{"formula": "orthorhombic HfSr2S4", "sg": "Pbam", "xc": "r²SCAN", "ρ [g/cm^3]": 4.57, "signed distance to the hull of all other phases (positive above) [meV atom⁻¹]": 22, "E_coh [eV/atom]": 5.29}
{"formula": "triclinic ZnMg8N6", "sg": "P-1", "xc": "r²SCAN", "ρ [g/cm^3]": 3.05, "signed distance to the hull of all other phases (positive above) [meV atom⁻¹]": 78, "E_coh [eV/atom]": 3.69}
{"formula": "Y3Zn8", "sg": "Immm", "xc": "r²SCAN", "ρ [g/cm^3]": 6.31, "signed distance to the hull of all other phases (positive above) [meV atom⁻¹]": 22, "E_coh [eV/atom]": 2.59, "N(EF) [per eV per atom]": 0.55}
{"formula": "cubic ZnMg3Se4", "sg": "P-43m", "xc": "r2SCAN+rVV10", "ρ [g/cm^3]": 3.76, "signed distance to the hull of all other phases (positive above) [meV atom⁻¹]": 27, "E_coh [eV/atom]": 3.52}
{"formula": "tetragonal IrK3O4", "sg": "I4/mmm", "xc": "r²SCAN", "ρ [g/cm^3]": 4.42, "signed distance to the hull of all other phases (positive above) [meV atom⁻¹]": -40, "E_coh [eV/atom]": 4.02}
{"formula": "orthorhombic Sn7Hf8O32N", "sg": "Fmmm", "xc": "r2SCANh", "ρ [g/cm^3]": 7.97, "signed distance to the hull of all other phases (positive above) [meV atom⁻¹]": 251}
{"formula": "Mn5Fe4O12", "sg": "P-1", "xc": "r2SCAN+U", "ρ [g/cm^3]": 4.90, "signed distance to the hull of all other phases (positive above) [meV atom⁻¹]": 8}
{"formula": "monoclinic Sr2SiS4", "sg": "P2_1/m", "experiment": "density = 3.23 g/cm³ (monoclinic, X-ray density)", "xc": "r2SCAN+rVV10", "ρ [g/cm^3]": 3.26, "E_coh [eV/atom]": 4.84}
{"formula": "monoclinic Mo2ZnO7", "sg": "P2_1", "xc": "r²SCAN", "ρ [g/cm^3]": 3.39, "signed distance to the hull of all other phases (positive above) [meV atom⁻¹]": 52, "E_coh [eV/atom]": 5.23}
{"formula": "rhombohedral Ga4CdSb4S", "sg": "R3m", "xc": "r²SCAN", "ρ [g/cm^3]": 5.36, "signed distance to the hull of all other phases (positive above) [meV atom⁻¹]": 8, "E_coh [eV/atom]": 2.90}
{"formula": "monoclinic Ta2Sr3O8", "sg": "C2/c", "xc": "r²SCAN", "ρ [g/cm^3]": 6.29, "signed distance to the hull of all other phases (positive above) [meV atom⁻¹]": 68, "E_coh [eV/atom]": 6.63}
{"formula": "triclinic InFe4Mn", "sg": "P-1", "xc": "r²SCAN", "ρ [g/cm^3]": 7.90, "signed distance to the hull of all other phases (positive above) [meV atom⁻¹]": 100, "E_coh [eV/atom]": 3.96, "N(EF) [per eV per atom]": 0.49}